Simulation summary

A (010) thin film of Al₂BAs₃ (ca. 11 Å thick, in the ordered crystal's own setting, outermost As sites occupied by P) was studied in mBEEF, where its computed energy gap equals 1.1 eV.